DFT results

BiMgO3(11-20) surface [R-3] (8.4 Å film) was studied in LDA (remark: doubtful: it includes the strain energy of another functional's geometry), where its γ_surf equals 1.06 J/m^2. A neutral Cl interstitial in ZrSHCl [R3m] (28-atom cell, from the pure elements) was studied in r2SCAN+D3(BJ), where its ΔEf equals 2.88 eV. ZnCd3Hg2S6 [P1] was studied in PBEsol, where its computed band gap equals 0.63 eV. Sr2Ca2SbBiO [I4mm] was studied in SevenNet-l3i5+D3(BJ) (machine-learned potential), where its E_form equals -1.67 eV atom⁻¹. Within HSEsol, SnSi6C(0 1 0) surface [Cm] (3.6 Å film) is found to have a computed Eg (direct) of 1.118 eV. The (001) surface of Au5Zn2Al2 [C2/m] (10.4 Å film) was studied in PBEsol, where its near-Fermi-level density of states (DOS, window half-width ≈ 0.2 eV) equals 0.255 states/eV per atom. Within PBEsol, a film with its surfaces parallel to the (100) planes of NiYb2BaO5 (about 7 Å thick, with Co for the outermost Ni) (remark: doubtful; 4f levels left out) is found to have a valence band maximum below the vacuum level of 2.42 eV. A (001) film of Mg4In5Ga (about 14 Å thick (on the ordered crystal's own axes), with Pb for the outermost In) was studied in HISS, where its work function φ equals 3.89 eV. Within PBEsol, Ta replacing Co in Co3Si [P63/mmc] (1 in 18) is found to have a substitution energy E_sub of 0.08 eV. Within PBEsol, Ni5Fe3(11-20) surface [R3m] (3.7 Å film) is found to have a nearest-neighbor distance averaged over all atoms of 2.329 Å, a distance between the top and bottom atomic planes of the slab of 2.477 Å and a separation of the closest pair of atoms of 2.249 Å. Within r²SCAN, V4AlGa [Cmmm] is found to have a near-Fermi-level density of states (DOS, window half-width ≈ 0.4 eV) of 0.875 states/eV per atom and an energy relative to the composition-weighted average of V2Ga and V2Al in their I4/mmm forms of 5.711 meV/atom. Within LDA, AuScBaSe3(0 1 0) surface [P21/m] (10.2 Å film) is found to have a computed band gap of 0.89 eV. Fr4CuBr3 [Cmmm] was studied in PBEsol, where its lattice constant a equals 10.36 Å, its lattice parameter b equals 14.61 Å, its unit-cell edge length c equals 5.163 Å, its ρ equals 5.077 g/cc, its nearest-neighbor distance averaged over all atoms equals 3.646 Å and its average distance between Fr and its 6 nearest neighbours equals 3.656 Å. Within r2SCAN+D3(BJ)+SOC, AlGa2As3(0 1 0) surface [Cc] (10.4 Å film) (remark: doubtful: it includes the strain energy of another functional's geometry) is found to have a γ_surf of 0.80 J/m^2. Within r²SCAN, a neutral O vacancy defect (site 3 of 4) in CuRb4Si2O7 [P-1] (28-atom cell, from the pure elements) is found to have a ΔEf of 5.72 eV. Within TM, IrSc2Mg(1 1 0) surface [P4/mmm] (8.8 Å film) (remark: doubtful: it includes the strain energy of another functional's geometry) is found to have a γ_surf of 1.40 J/m^2. Within PBEsol, InPd8 [I4/mmm] is found to have an elastic constant C33 of 232.7 GPa, an elastic constant C44 of 85.15 GPa, a Poisson's ratio νH in the Hill approximation of 0.366, a polycrystalline P-wave velocity of 4.733 km/s, an isotropic aggregate VS of 2.178 km/s and a Debye temperature from elastic constants of 296.3 K. Within HSE06, GaLa5Se4 [I4/m] is found to have a near-Fermi-level density of states (DOS, window half-width ≈ 0.2 eV) of 0.343 states/eV per atom. Within PBEsol, a neutral Sn-on-Na antisite (site 2 of 2) in SnCdNa2Cl6 [R3] (30-atom cell) (remark: doubtful) is found to have a computed maximum gap around the Fermi energy of 2.252 eV and a computed HOMO-LUMO energy gap ΔEHL of 0.000 eV. Os2NpSi2 [I4/mmm] was studied in r2SCAN-L, where its net magnetic moment μ equals 0.68 μ_B/atom. Within HSE06, Zn3Mg2STe4(11-20) surface [R3m] (8.6 Å film) is found to have an EA of 3.03 eV. A neutral Si vacancy defect in AlFeSi [I4mm] (27-atom cell, from the pure elements) was studied in OFR2 (remark: doubtful: it includes the strain energy of another functional's geometry), where its ΔEf equals 0.02 eV. Vanadium replacing Cr in Cr2MnSrO8 [P-3] (1 in 6) was studied in rVV10+U (remark: not the ground state), where its cell spin magnetic moment equals 14 μB and its maximum spin magnetic moment on a single atom equals 4.230 μB. Within r²SCAN, a neutral Ga-on-As antisite (site 4 of 6) in In2Ga5As6Sb [Imm2] (28-atom cell) is found to have an average displacement of first-nearest-neighbor atoms away from the defect site of -0.001 Å and a largest displacement magnitude among host-lattice atoms of 0.029 Å.